Calculated properties

| Crystal | System | Functional | Remark | Work function φ [eV] |
|---|---|---|---|---|
| AsBiGeSe4 | two-dimensional crystal | DFT-PBEsol | doubtful | 4.81 |